Q: What does r2SCAN+rVV10 give for the reaction O-H* + Hf(OtBu)4 → O-Hf(OtBu)3* + tBuOH (Hf(OtBu)4 = tetrakis(tert-butoxo)hafnium) at a full inhibitor layer of aniline (bound by aniline + OH* → C6H6N* + H2O; 4.2 per nm²), less one molecule per cell, on amorphous HfO2 with 6.7 OH per nm² (1.19 nm² cell) (remark: a surface atom is drawn up, over an unknown barrier; an unconfirmed saddle; one patch of a glass that a learned potential made)?
A: The d_short(H-O) of the reacting pairs at the TS is 1.19 Å, the longer of the two reacting H-O distances at the TS is 1.23 Å, the d_short(Hf-O) of the reacting pairs at the TS is 2.13 Å and the longer of the two reacting Hf-O distances at the TS is 2.37 Å.

Task: estimate the r2SCAN+rVV10 result for a 180° domain wall on the (100) plane of Pca2_1 Hf0.5Zr0.5O2 (with the tetragonal pattern kept and the polar layers in register, cations ordered in planes that alternate along c, at -2% biaxial strain across the polar axis).
Answer: avg. Hf bond length, mid-domain 2.126 Å, avg. Zr bond length, mid-domain 2.142 Å, mean bond length of Hf at the wall 2.124 Å, mean bond length of Zr at the wall 2.132 Å, mean bond length lav of Hf at the top of the barrier to domain-wall motion 2.149 Å and mean bond length lav of Zr at the top of the barrier to domain-wall motion 2.121 Å